Simulation summary

crystal, space group, method, result, experiment
Au3SbS3, R3c, hybrid DFT (HSE06), "calculated smallest direct band-gap energy Eg,dir 2.32 eV; calculated band gap in the presence of spin-orbit coupling 1.91 eV", -
ordered InSb0.2As0.8, "I-4, #82", hybrid DFT (HSE06), "calculated smallest direct band-gap energy Eg,dir 0.29 eV; calculated density 5.56 g/cc", -
Zn5O4F2, "Pmn21, #31", DFT (r2SCAN), "calculated smallest direct band-gap energy Eg,dir 1.40 eV", -
Te2Se, P63mc, hybrid DFT (HSE06), "calculated smallest direct band-gap energy Eg,dir 0.85 eV", -
layered lithium cobalt oxide, -, r2SCAN+U, "calculated smallest direct band-gap energy Eg,dir 2.94 eV", -
rhombohedral bismuth telluride, "R-3m, #166", hybrid DFT (HSE06), "calculated smallest direct band-gap energy Eg,dir 0.86 eV", smallest direct gap = 0.18 eV
CF-type monocalcium aluminate, -, hybrid DFT (HSE06), "calculated smallest direct band-gap energy Eg,dir 6.76 eV; calculated density 4.00 g/cc; energy above the convex hull of competing phases 45 meV per atom", CaAl2O4 (P21/c): density = 2.98 g/cm³
Mo4SiTe8, F-43m, hybrid DFT (HSE06), "calculated smallest direct band-gap energy Eg,dir 0.65 eV", -
pyrochlore lutetium stannate, -, hybrid DFT (HSE06), "calculated smallest direct band-gap energy Eg,dir 4.42 eV; calculated band gap in the presence of spin-orbit coupling 4.40 eV", -
ferroelectric lithium tantalate, -, hybrid DFT (HSE06), "calculated smallest direct band-gap energy Eg,dir 5.44 eV; calculated density 7.46 g/cc; energy above the convex hull of competing phases -38 meV per atom", "smallest direct gap = 4.9 eV (298 K), density = 7.454 g/cm³ (R3c)"
Zn24Se6S17, I-4m2, hybrid DFT (HSE06), "calculated smallest direct band-gap energy Eg,dir 2.62 eV", -
Na2TiO3, Cmc21, hybrid DFT (HSE06), "calculated smallest direct band-gap energy Eg,dir 5.93 eV", -